Relaxed structures from a DFT study of a C vacancy near the interface of SiO2 on the polar faces of 4H-SiC (model 3)

They can include metastable forms and reference structures, such as a clean host or a free molecule. Learned potentials proposed many of the starting structures, and made any amorphous part.

A periodic cell (C90H8O62Si119, charge +2), relaxed in HSE06:
279
Lattice="11.0972 0 0 -0.4268 11.089 0 -0.2774 0.1456 26.3739" pbc="T T T"
C 4.115 4.497 0.609
C 3.271 7.489 0.606
C 8.03 0.793 0.684
C 5.026 1.531 0.715
C 10.127 3.018 0.745
C 7.134 3.772 0.685
C 5.503 9.652 0.696
C 0.033 0.06 0.759
C 1.953 2.187 0.76
C 1.151 5.224 0.76
C 9.292 5.975 0.797
C 6.307 6.715 0.775
C 0.331 8.178 0.806
C 8.507 8.978 0.818
C 2.407 10.418 0.844
Si 3.71 2.756 1.241
Si 9.768 1.268 1.282
Si 6.736 2.033 1.313
Si 0.724 3.501 1.347
Si 8.845 4.249 1.325
Si 5.843 4.985 1.303
Si 2.864 5.743 1.269
Si 5.007 7.946 1.31
Si 4.183 10.89 1.29
Si -0.109 6.461 1.372
Si 8.024 7.208 1.354
Si 2.026 8.664 1.381
Si 10.223 9.451 1.408
Si 7.173 10.186 1.369
Si 1.62 0.548 1.629
C 9.727 1.28 3.213
C 6.726 2.025 3.21
C 3.72 2.764 3.178
C 0.745 3.502 3.246
C 8.852 4.24 3.226
C 5.856 4.982 3.204
C 2.884 5.732 3.19
C 8.014 7.218 3.243
C 5.008 7.944 3.213
C 7.165 10.165 3.249
C 4.167 10.892 3.211
C -0.1 6.462 3.264
C 2.038 8.67 3.275
C 10.173 9.43 3.293
C 1.612 0.547 3.424
Si 6.301 0.301 3.848
Si 8.437 2.512 3.839
Si 5.436 3.257 3.818
Si 2.458 4.004 3.828
Si 7.575 5.477 3.836
Si 4.583 6.218 3.83
Si 6.723 8.436 3.848
Si 3.343 1.05 3.886
Si 0.308 1.794 3.907
Si 10.561 4.738 3.86
Si 1.61 6.946 3.868
Si 9.723 7.701 3.877
Si 3.743 9.174 3.862
Si 0.764 9.89 3.943
Si 8.877 10.656 3.874
C 8.436 2.514 5.748
C 5.444 3.257 5.729
C 2.463 4.001 5.747
C 7.581 5.478 5.742
C 4.589 6.218 5.742
C 6.302 0.297 5.754
C 3.33 1.044 5.781
C 0.319 1.786 5.795
C 10.57 4.74 5.765
C 1.613 6.952 5.776
C 9.718 7.699 5.777
C 6.726 8.431 5.75
C 3.742 9.176 5.767
C 0.758 9.904 5.824
C 8.868 10.65 5.776
Si 5.874 4.984 6.338
Si 1.611 0.554 6.401
Si 9.711 1.286 6.385
Si 6.725 2.025 6.354
Si 3.744 2.769 6.358
Si 0.754 3.51 6.372
Si 8.862 4.243 6.359
Si 2.89 5.722 6.362
Si -0.101 6.468 6.374
Si 8.008 7.202 6.365
Si 5.022 7.942 6.359
Si 2.04 8.677 6.394
Si 10.142 9.418 6.408
Si 7.157 10.152 6.372
Si 4.175 10.896 6.385
C 5.878 4.988 8.239
C 1.607 0.556 8.309
C 9.716 1.281 8.271
C 6.721 2.023 8.253
C 3.736 2.762 8.254
C 0.759 3.503 8.275
C 8.872 4.247 8.257
C 2.889 5.724 8.304
C -0.096 6.481 8.277
C 8.015 7.203 8.263
C 5.026 7.939 8.261
C 2.032 8.686 8.295
C 10.147 9.421 8.309
C 7.158 10.142 8.273
C 4.166 10.891 8.282
Si 4.193 4.46 8.836
Si 10.989 0.058 8.931
Si 8.009 0.784 8.868
Si 5.008 1.533 8.882
Si 2.042 2.28 8.917
Si 10.144 3 8.881
Si 7.16 3.754 8.853
Si 1.143 5.227 8.855
Si 9.296 5.979 8.882
Si 6.314 6.712 8.872
Si 3.324 7.485 8.861
Si 0.329 8.201 8.938
Si 8.446 8.917 8.921
Si 5.451 9.661 8.895
Si 2.46 10.409 8.92
C 7.998 0.775 10.746
C 7.152 3.768 10.736
C -0.114 0.066 10.848
C 4.987 1.541 10.78
C 2.048 2.29 10.839
C 10.156 2.997 10.772
C 4.174 4.471 10.769
C 1.161 5.235 10.796
C 9.329 5.982 10.775
C 6.32 6.713 10.767
C 3.312 7.464 10.807
C 8.458 8.905 10.84
C 5.438 9.64 10.796
C 2.456 10.4 10.827
Si 2.887 5.719 10.927
C 0.342 8.209 10.868
Si 6.718 2.024 11.299
Si 8.884 4.25 11.321
Si 1.604 0.554 11.441
Si 9.665 1.292 11.429
Si 0.748 3.506 11.422
Si 5.876 5.007 11.355
Si 8.036 7.16 11.436
Si 5.035 7.904 11.415
Si 7.156 10.14 11.386
Si 4.17 10.892 11.407
Si 3.749 2.777 11.486
Si -0.083 6.49 11.46
Si 2.041 8.696 11.495
Si 10.15 9.44 11.513
C 6.71 2.002 13.113
C 8.905 4.259 13.148
C 5.796 5.006 13.2
C 1.611 0.587 13.325
C 0.734 3.552 13.317
C 4.999 7.849 13.307
C 7.139 10.109 13.257
C 4.187 10.898 13.296
C 9.612 1.306 13.352
C -0.028 6.469 13.379
C 8.04 7.1 13.361
C 2.108 8.681 13.438
C 3.785 2.834 13.489
C 10.165 9.456 13.473
Si 6.331 0.331 13.794
Si 6.756 8.355 13.833
Si 3.35 1.036 13.942
Si 0.24 1.789 13.851
Si 8.286 2.652 13.865
Si 5.658 3.293 13.936
Si 10.509 4.763 13.918
Si 7.544 5.27 13.909
O 2.835 5.659 13.95
Si 9.724 7.687 14.019
Si 3.865 9.176 13.988
Si 8.784 10.656 14
Si 1.586 7.033 14.139
Si 0.809 9.989 14.077
Si 2.36 3.864 14.168
Si 4.72 6.162 14.161
C 7.18 3.73 15.128
O 6.476 0.536 15.405
O 6.731 8.245 15.446
O 0.062 1.842 15.453
O 10.251 4.858 15.54
H 9.713 7.64 15.496
O 3.396 0.878 15.559
O 4.245 9.141 15.606
O 8.475 10.643 15.624
O 2.01 3.57 15.746
O 1.565 7.296 15.73
O 1.033 10.234 15.705
H 7.211 3.701 16.21
Si 5.583 8.736 16.482
Si 7.146 11.079 16.469
Si 2.398 0.154 16.611
Si 0.937 2.584 16.58
Si 4.765 6.003 16.742
Si 10.53 4.873 17.143
O 3.213 5.879 17.096
Si 1.87 6.732 17.236
O 6.332 9.917 17.281
O 1.641 1.385 17.366
O 5.268 7.425 17.36
O 7.982 1.167 17.457
O -0.101 3.369 17.523
O 5.465 4.769 17.506
O 0.708 5.722 17.559
O 2.766 10.522 17.789
O 9.363 5.571 18.005
O 1.935 7.749 18.473
O 7.041 3.2 18.828
Si 7.637 1.701 18.928
Si 5.723 4.124 18.994
Si 9.655 6.327 19.447
O 10.583 7.668 19.384
Si 2.637 10.551 19.412
O 4.486 3.212 19.505
O 6.565 0.727 19.656
Si 0.979 8.212 19.732
O 9.013 1.683 19.77
O 1.222 9.821 19.787
O 3.888 9.643 19.896
O 3.107 0.973 20.001
O 6.002 5.317 20.036
O 8.213 6.781 19.978
O 10.411 5.206 20.344
O 5.903 7.906 20.529
Si 3.879 2.242 20.676
Si 6.786 6.566 20.698
Si 4.811 8.979 21.05
O 1.384 7.65 21.194
Si 6.302 0.66 21.269
Si 9.078 1.718 21.383
O 5.054 1.622 21.597
O 2.958 3.125 21.656
O 5.602 10.225 21.733
O 9.486 3.195 21.829
Si 10.39 4.522 21.812
O 10.112 0.65 22
O 7.615 1.299 21.957
O 2.862 5.75 22.089
O 3.828 8.203 22.056
O 7.094 6.225 22.256
Si 2.507 7.314 22.315
O 0.747 4.206 22.398
Si 2.346 4.297 22.581
O 9.655 5.565 22.775
O 8.755 9.638 23.273
Si 8.229 5.959 23.373
Si 9.498 11.064 23.45
O 2.037 7.611 23.871
O -0.131 11.056 24.124
O 2.74 4.193 24.166
O 8.584 7.263 24.23
Si 8.047 8.739 24.416
O 9.014 0.819 24.475
O 7.771 4.899 24.477
O 6.441 8.653 24.531
O 5.286 4.14 24.625
O 7.141 2.432 24.682
O 3.953 9.124 24.719
O 5.937 11.125 24.698
O 4.081 6.413 24.784
Si 3.919 4.826 25.103
Si 3.174 7.738 25.069
Si 7.585 0.996 25.202
Si 6.764 3.883 25.198
Si 5.376 9.692 25.211
Si 0.819 0.409 25.573
O 1.362 1.978 25.736
O 8.557 9.376 25.805
O 1.737 10.565 25.814
H 4.756 1.659 25.991
H 9.887 3.187 26.021
H 0.819 5.359 26.036
H 9.04 6.139 26.08
H 6.049 6.867 26.054
H 0.055 8.335 26.083

A periodic cell (C90H8O62Si119, charge +1, net moment 1 μB), relaxed in HSE06:
279
Lattice="11.0972 0 0 -0.4268 11.089 0 -0.2774 0.1456 26.3739" pbc="T T T"
C 4.115 4.498 0.607
C 3.272 7.49 0.603
C 8.03 0.794 0.683
C 5.027 1.532 0.713
C 10.127 3.019 0.742
C 7.134 3.772 0.683
C 5.504 9.653 0.693
C 0.033 0.061 0.756
C 1.953 2.188 0.757
C 1.151 5.226 0.755
C 9.292 5.976 0.794
C 6.308 6.717 0.771
C 0.332 8.179 0.802
C 8.508 8.98 0.816
C 2.407 10.419 0.84
Si 3.71 2.756 1.242
Si 9.768 1.27 1.285
Si 6.736 2.034 1.316
Si 0.724 3.503 1.348
Si 8.846 4.25 1.327
Si 5.844 4.986 1.305
Si 2.863 5.744 1.27
Si 5.009 7.947 1.311
Si 4.183 10.891 1.291
Si -0.109 6.462 1.372
Si 8.025 7.209 1.355
Si 2.027 8.666 1.381
Si 10.225 9.452 1.41
Si 7.175 10.187 1.371
Si 1.621 0.55 1.628
C 9.727 1.281 3.211
C 6.727 2.026 3.208
C 3.721 2.765 3.173
C 0.745 3.503 3.241
C 8.853 4.242 3.223
C 5.858 4.983 3.199
C 2.884 5.734 3.184
C 8.015 7.219 3.24
C 5.009 7.946 3.208
C 7.166 10.167 3.247
C 4.168 10.893 3.208
C -0.1 6.463 3.258
C 2.039 8.672 3.269
C 10.174 9.431 3.29
C 1.613 0.548 3.419
Si 8.438 2.514 3.842
Si 5.436 3.259 3.821
Si 2.458 4.005 3.829
Si 7.576 5.479 3.839
Si 4.584 6.219 3.831
Si 6.301 0.302 3.852
Si 3.344 1.051 3.889
Si 0.309 1.796 3.91
Si 10.563 4.74 3.863
Si 1.61 6.948 3.868
Si 9.724 7.701 3.88
Si 6.724 8.437 3.85
Si 3.743 9.174 3.864
Si 0.765 9.891 3.945
Si 8.878 10.657 3.877
C 8.437 2.515 5.746
C 5.444 3.259 5.726
C 2.464 4.001 5.735
C 7.582 5.478 5.739
C 4.591 6.22 5.731
C 6.727 8.433 5.746
C 6.303 0.299 5.752
C 3.331 1.045 5.778
C 0.321 1.788 5.792
C 10.572 4.742 5.761
C 1.613 6.954 5.763
C 9.72 7.7 5.773
C 3.743 9.177 5.763
C 0.76 9.906 5.821
C 8.869 10.652 5.774
Si 5.872 4.987 6.344
Si 1.613 0.556 6.405
Si 9.714 1.288 6.388
Si 6.724 2.028 6.357
Si 3.743 2.773 6.364
Si 0.759 3.513 6.378
Si 8.864 4.245 6.362
Si 2.891 5.723 6.363
Si -0.095 6.47 6.379
Si 8.01 7.203 6.368
Si 5.022 7.94 6.363
Si 2.041 8.675 6.399
Si 10.145 9.419 6.411
Si 7.158 10.152 6.375
Si 4.175 10.897 6.388
C 5.874 4.99 8.235
C 1.61 0.556 8.308
C 9.719 1.284 8.271
C 6.722 2.026 8.251
C 3.736 2.769 8.251
C 0.765 3.509 8.271
C 8.874 4.249 8.255
C 2.89 5.726 8.26
C -0.089 6.48 8.272
C 8.017 7.204 8.262
C 5.025 7.937 8.254
C 2.035 8.683 8.289
C 10.149 9.421 8.308
C 7.159 10.143 8.271
C 4.167 10.893 8.281
Si 10.993 0.059 8.931
Si 8.01 0.787 8.867
Si 5.004 1.539 8.882
Si 2.045 2.286 8.919
Si 10.153 3.006 8.882
Si 7.157 3.76 8.853
Si 4.171 4.483 8.857
Si 1.175 5.236 8.876
Si 9.306 5.981 8.881
Si 6.311 6.712 8.871
Si 3.319 7.458 8.878
Si 0.336 8.197 8.937
Si 8.448 8.917 8.919
Si 5.448 9.656 8.894
Si 2.461 10.403 8.921
C 8.001 0.777 10.742
C 7.156 3.77 10.735
C -0.11 0.066 10.846
C 4.988 1.542 10.779
C 2.05 2.293 10.842
C 10.161 2.998 10.773
C 4.169 4.48 10.753
C 1.168 5.238 10.775
C 9.33 5.984 10.773
C 6.319 6.713 10.766
C 3.316 7.468 10.777
C 8.461 8.905 10.837
C 5.442 9.642 10.794
C 2.456 10.402 10.827
C 0.347 8.207 10.867
Si 6.719 2.026 11.293
Si 8.888 4.252 11.317
Si 5.86 5.001 11.347
Si 2.89 5.729 11.261
Si 1.609 0.558 11.439
Si 9.67 1.294 11.423
Si 0.757 3.526 11.421
Si 8.033 7.157 11.429
Si 5.02 7.902 11.406
Si 7.158 10.141 11.38
Si 4.171 10.893 11.403
Si 3.755 2.796 11.48
Si -0.069 6.476 11.451
Si 2.059 8.684 11.487
Si 10.156 9.436 11.507
C 6.713 2.001 13.109
C 8.91 4.26 13.148
C 5.795 5.002 13.2
C 1.613 0.584 13.326
C 9.616 1.306 13.347
C 0.746 3.553 13.329
C 4.999 7.845 13.31
C 7.142 10.109 13.252
C 4.188 10.896 13.296
C -0.022 6.466 13.381
C 8.04 7.098 13.355
C 2.113 8.671 13.446
C 3.786 2.834 13.502
C 10.167 9.453 13.468
Si 6.332 0.33 13.786
Si 0.245 1.79 13.847
Si 6.755 8.352 13.823
Si 3.351 1.037 13.942
Si 8.289 2.652 13.858
Si 5.658 3.291 13.932
Si 10.517 4.762 13.915
Si 7.541 5.269 13.9
Si 9.728 7.682 14.01
Si 3.867 9.171 13.986
Si 8.788 10.655 13.99
Si 0.812 9.979 14.069
Si 2.369 3.87 14.203
O 2.839 5.638 14.178
Si 4.71 6.153 14.164
Si 1.592 7.019 14.159
C 7.182 3.727 15.124
O 6.474 0.534 15.4
O 6.746 8.263 15.44
O 0.051 1.825 15.452
O 10.27 4.858 15.544
H 9.705 7.639 15.488
O 3.388 0.869 15.563
O 4.25 9.137 15.61
O 8.479 10.652 15.619
O 1.024 10.223 15.703
O 2.007 3.533 15.777
O 1.509 7.32 15.755
H 7.216 3.701 16.206
Si 5.596 8.738 16.476
Si 7.147 11.081 16.458
Si 2.387 0.14 16.606
Si 0.922 2.558 16.584
Si 4.777 6.017 16.727
Si 10.546 4.863 17.142
O 3.225 5.923 17.105
Si 1.862 6.739 17.237
O 6.338 9.923 17.281
O 1.616 1.353 17.377
O 5.3 7.428 17.363
O 7.976 1.171 17.453
O -0.115 3.351 17.529
O 5.456 4.775 17.512
O 0.732 5.693 17.585
O 2.758 10.513 17.79
O 9.377 5.57 18.002
O 1.919 7.751 18.484
O 7.031 3.2 18.838
Si 7.629 1.701 18.921
Si 5.713 4.127 18.99
Si 9.653 6.322 19.442
O 10.571 7.671 19.399
Si 2.628 10.548 19.408
O 4.478 3.212 19.506
O 6.559 0.726 19.654
Si 0.969 8.214 19.738
O 9.004 1.682 19.769
O 1.214 9.823 19.799
O 3.879 9.643 19.899
O 3.101 0.971 20.002
O 5.992 5.311 20.047
O 8.207 6.769 19.97
O 10.406 5.206 20.351
O 5.902 7.906 20.529
Si 3.873 2.24 20.674
Si 6.781 6.563 20.694
Si 4.806 8.977 21.047
O 1.374 7.654 21.204
Si 6.296 0.658 21.265
Si 9.071 1.715 21.38
O 5.049 1.62 21.596
O 2.953 3.121 21.658
O 5.597 10.223 21.731
O 9.48 3.192 21.829
Si 10.385 4.518 21.814
O 10.108 0.65 21.997
O 7.609 1.295 21.957
O 2.852 5.748 22.087
O 3.826 8.196 22.054
O 7.094 6.229 22.253
Si 2.502 7.314 22.317
O 0.741 4.2 22.4
Si 2.341 4.295 22.583
O 9.652 5.558 22.782
O 8.756 9.639 23.271
Si 8.225 5.96 23.373
Si 9.497 11.067 23.449
O 2.037 7.611 23.873
O -0.131 11.062 24.121
O 2.738 4.193 24.165
O 8.585 7.267 24.224
Si 8.046 8.742 24.414
O 9.011 0.82 24.471
O 7.76 4.905 24.477
O 6.441 8.656 24.524
O 5.282 4.134 24.623
O 7.144 2.435 24.678
O 3.955 9.122 24.715
O 5.937 11.127 24.695
O 4.08 6.411 24.778
Si 3.918 4.825 25.106
Si 3.176 7.737 25.071
Si 7.584 0.999 25.204
Si 6.76 3.883 25.201
Si 5.376 9.693 25.212
Si 0.819 0.411 25.574
O 1.361 1.98 25.731
O 8.555 9.379 25.802
O 1.738 10.568 25.808
H 4.757 1.659 25.989
H 9.885 3.187 26.019
H 0.819 5.361 26.031
H 9.04 6.138 26.077
H 6.05 6.867 26.05
H 0.055 8.337 26.079

A periodic cell (C90H8O62Si119, charge +1, net moment 1 μB), relaxed in HSE06:
279
Lattice="11.0972 0 0 -0.4268 11.089 0 -0.2774 0.1456 26.3739" pbc="T T T"
C 4.122 4.504 0.608
C 3.28 7.494 0.6
C 8.038 0.799 0.68
C 5.034 1.537 0.71
C 10.135 3.024 0.739
C 7.14 3.775 0.685
C 5.511 9.656 0.689
C 0.042 0.066 0.756
C 1.961 2.193 0.755
C 1.159 5.231 0.754
C 9.302 5.98 0.794
C 6.317 6.721 0.769
C 0.34 8.184 0.8
C 8.517 8.986 0.817
C 2.416 10.424 0.839
Si 3.718 2.762 1.241
Si 9.777 1.276 1.281
Si 6.743 2.038 1.315
Si 0.732 3.508 1.345
Si 8.854 4.255 1.324
Si 5.851 4.991 1.304
Si 2.871 5.75 1.27
Si 5.016 7.952 1.307
Si 4.192 10.896 1.287
Si -0.099 6.467 1.371
Si 8.034 7.214 1.353
Si 2.035 8.671 1.379
Si 10.234 9.457 1.41
Si 7.182 10.192 1.368
Si 1.63 0.555 1.627
C 9.739 1.288 3.208
C 6.737 2.033 3.206
C 3.73 2.772 3.171
C 0.756 3.51 3.239
C 8.864 4.248 3.221
C 5.867 4.99 3.198
C 2.894 5.741 3.183
C 8.026 7.226 3.238
C 5.019 7.953 3.205
C 7.176 10.173 3.243
C 4.176 10.9 3.203
C -0.089 6.47 3.257
C 2.049 8.679 3.267
C 10.185 9.437 3.289
C 1.622 0.556 3.419
Si 6.311 0.308 3.845
Si 8.449 2.52 3.837
Si 5.445 3.266 3.817
Si 2.468 4.013 3.828
Si 7.586 5.485 3.835
Si 4.594 6.226 3.829
Si 6.734 8.443 3.845
Si 3.353 1.06 3.885
Si 0.32 1.806 3.91
Si 10.575 4.747 3.862
Si 1.62 6.955 3.869
Si 9.737 7.707 3.879
Si 3.753 9.182 3.86
Si 0.776 9.899 3.944
Si 8.889 10.665 3.873
C 6.313 0.305 5.742
C 8.449 2.523 5.74
C 5.454 3.267 5.721
C 2.475 4.013 5.736
C 7.593 5.486 5.735
C 4.602 6.229 5.729
C 6.739 8.44 5.741
C 3.341 1.057 5.774
C 0.334 1.802 5.795
C 10.587 4.751 5.76
C 1.626 6.964 5.765
C 9.737 7.706 5.774
C 3.753 9.187 5.757
C 0.773 9.916 5.819
C 8.883 10.661 5.768
Si 6.735 2.033 6.345
Si 5.882 4.995 6.338
Si 1.624 0.567 6.404
Si 9.726 1.298 6.384
Si 3.753 2.784 6.363
Si 0.773 3.529 6.387
Si 8.879 4.254 6.354
Si 2.902 5.733 6.364
Si -0.077 6.475 6.387
Si 8.025 7.211 6.36
Si 5.032 7.951 6.357
Si 2.053 8.685 6.399
Si 10.157 9.428 6.408
Si 7.171 10.161 6.364
Si 4.184 10.908 6.379
C 6.732 2.03 8.234
C 8.893 4.258 8.241
C 5.885 4.996 8.229
C 8.036 7.213 8.248
C 5.034 7.952 8.247
C 1.62 0.569 8.306
C 9.733 1.295 8.266
C 3.745 2.783 8.25
C 0.783 3.53 8.289
C 2.905 5.739 8.262
C -0.065 6.483 8.289
C 2.047 8.693 8.29
C 10.162 9.431 8.304
C 7.174 10.155 8.255
C 4.174 10.908 8.267
Si 7.177 3.761 8.825
Si 6.329 6.725 8.848
Si -0.094 0.07 8.928
Si 8.022 0.796 8.857
Si 5.014 1.552 8.872
Si 2.056 2.295 8.925
Si 10.169 3.017 8.88
Si 4.176 4.497 8.86
Si 1.212 5.252 8.918
Si 9.321 5.988 8.875
Si 3.329 7.465 8.88
Si 0.346 8.207 8.938
Si 8.459 8.928 8.91
Si 5.462 9.679 8.87
Si 2.47 10.416 8.915
C 8.012 0.787 10.731
C 7.187 3.76 10.691
C 6.337 6.728 10.729
C -0.105 0.075 10.844
C 4.994 1.558 10.767
C 2.058 2.3 10.848
C 10.179 3.01 10.768
C 4.182 4.492 10.759
C 9.347 5.989 10.765
C 3.331 7.484 10.78
C 8.467 8.916 10.826
C 5.457 9.684 10.757
C 2.461 10.417 10.82
C 1.234 5.26 10.862
C 0.352 8.216 10.866
Si 6.728 2.033 11.279
Si 8.901 4.255 11.304
Si 5.908 4.991 11.27
Si 5.051 7.956 11.342
Si 1.611 0.567 11.443
Si 9.674 1.305 11.42
Si 0.769 3.526 11.444
Si 2.978 5.767 11.386
Si 8.044 7.168 11.414
Si 7.167 10.155 11.373
Si 4.175 10.913 11.391
Si 3.76 2.803 11.485
Si -0.061 6.487 11.46
Si 2.062 8.701 11.475
Si 10.158 9.446 11.502
C 6.698 2.01 13.093
C 8.9 4.263 13.128
C 5.844 4.991 13.087
C 5.026 7.911 13.213
C 7.133 10.114 13.247
C 1.598 0.585 13.334
C 9.589 1.303 13.341
C 0.698 3.512 13.343
C 8.035 7.108 13.338
C 4.178 10.908 13.284
C -0.052 6.467 13.387
C 2.097 8.687 13.428
C 3.773 2.833 13.504
C 10.155 9.458 13.463
Si 4.596 6.169 13.705
Si 6.322 0.341 13.775
Si 8.266 2.665 13.85
Si 6.745 8.353 13.81
Si 0.206 1.769 13.861
Si 5.641 3.32 13.896
Si 10.492 4.749 13.916
Si 7.528 5.28 13.864
Si 3.338 1.035 13.953
Si 9.707 7.693 14.009
Si 3.863 9.177 13.951
Si 8.768 10.659 13.986
Si 1.576 7.026 14.113
Si 0.796 9.981 14.064
Si 2.301 3.815 14.253
C 7.15 3.757 15.09
O 4.577 5.911 15.328
O 6.459 0.545 15.389
O 6.697 8.2 15.424
O -0.011 1.786 15.466
O 10.199 4.823 15.539
H 9.697 7.653 15.489
O 3.35 0.847 15.575
O 4.236 9.132 15.568
O 8.453 10.636 15.615
O 1.734 7.178 15.723
O 1.01 10.176 15.703
O 1.968 3.439 15.83
H 7.156 3.752 16.174
Si 7.114 11.06 16.448
Si 5.552 8.697 16.453
Si 2.354 0.104 16.617
Si 0.854 2.5 16.618
Si 4.646 5.978 16.957
Si 10.466 4.838 17.137
O 6.304 9.889 17.246
Si 1.833 6.697 17.287
O 1.535 1.28 17.398
O 5.203 7.437 17.394
O 7.936 1.138 17.463
O -0.162 3.339 17.545
O 0.607 5.746 17.53
O 3.153 5.825 17.493
O 5.467 4.774 17.629
O 2.731 10.493 17.807
O 9.303 5.524 18.024
O 1.804 7.8 18.45
Si 7.607 1.652 18.94
O 7.025 3.158 18.901
Si 5.711 4.082 19.082
O 10.504 7.654 19.429
Si 2.587 10.527 19.426
Si 9.609 6.288 19.456
O 4.466 3.165 19.559
O 6.535 0.678 19.671
Si 0.899 8.218 19.748
O 8.991 1.618 19.773
O 1.161 9.825 19.824
O 3.834 9.614 19.919
O 3.068 0.944 20.031
O 8.166 6.721 20.002
O 5.975 5.244 20.167
O 10.394 5.18 20.351
O 5.858 7.863 20.525
Si 3.85 2.196 20.719
Si 6.75 6.537 20.744
Si 4.772 8.941 21.052
O 1.341 7.643 21.2
Si 6.279 0.611 21.283
Si 9.054 1.685 21.382
O 5.027 1.562 21.631
O 2.937 3.085 21.702
O 5.58 10.174 21.741
O 9.438 3.174 21.816
Si 10.36 4.49 21.814
O 10.115 0.647 22.004
O 7.598 1.248 21.965
O 2.795 5.724 22.092
O 3.797 8.159 22.06
O 7.075 6.27 22.311
Si 2.463 7.294 22.319
O 0.709 4.154 22.416
Si 2.309 4.268 22.603
O 9.633 5.54 22.777
O 8.764 9.637 23.274
Si 8.228 5.968 23.398
Si 9.505 11.065 23.455
O 2.02 7.606 23.881
O -0.123 11.059 24.124
O 2.723 4.189 24.183
O 8.619 7.269 24.245
Si 8.061 8.74 24.421
O 9.02 0.824 24.473
O 7.761 4.912 24.499
O 6.456 8.648 24.532
O 5.28 4.131 24.623
O 7.146 2.437 24.676
O 3.965 9.116 24.706
O 5.949 11.121 24.689
O 4.076 6.408 24.77
Si 3.916 4.824 25.107
Si 3.176 7.737 25.065
Si 7.59 1 25.202
Si 6.758 3.882 25.205
Si 5.386 9.689 25.207
Si 0.828 0.413 25.574
O 1.37 1.983 25.73
O 8.566 9.391 25.804
O 1.748 10.571 25.807
H 4.765 1.665 25.986
H 9.894 3.193 26.016
H 0.828 5.368 26.03
H 6.059 6.87 26.049
H 9.052 6.144 26.078
H 0.063 8.342 26.077
